Task: estimate the PET-OMat-S (machine-learned potential) result for Sc$_4$HfCu [P4/mmm, No. 123].
Answer: lowest optical phonon at the zone centre (negative if imaginary) 57.72 cm⁻¹